DFT results

At the r2SCAN meta-GGA level, ScZr2ZnO [P4/mmm] shows a 2p orbital population per O atom (occupied states) of 4.8 and an oxygen 2p band centre (filled states only, Fermi level at zero) of -7.57 eV.
At the r2SCAN meta-GGA level, orthorhombic Ba2Ag2ZnO2Se2 [Cmce] shows a 2p orbital population per O atom (occupied states) of 5.3, an oxygen 2p band centre (filled states only, valence band top at zero) of -2.37 eV, a 4p orbital population per Se atom (occupied states) of 5.1 and a selenium 4p band centre (filled states only, valence band top at zero) of -2.28 eV.
According to r2SCAN meta-GGA, tetragonal MgZr2Al [P4/mmm] has a 4d orbital population per Zr atom (occupied states) of 3.3, a zirconium 4d band centre (filled states only, Fermi level at zero) of -1.48 eV, a 3p orbital population per Al atom (occupied states) of 2.7 and an aluminum 3p band centre (filled states only, Fermi level at zero) of -2.25 eV.
According to r2SCAN meta-GGA, orthorhombic YZrNi10 [Pmmm] has a 4d orbital population per Y atom (occupied states) of 2.3, an yttrium 4d band centre (filled states only, Fermi level at zero) of -2.81 eV, a 4d orbital population per Zr atom (occupied states) of 3.0, a zirconium 4d band centre (filled states only, Fermi level at zero) of -2.87 eV, a 3d orbital population per Ni atom (occupied states) of 8.8 and a nickel 3d band centre (filled states only, Fermi level at zero) of -2.09 eV.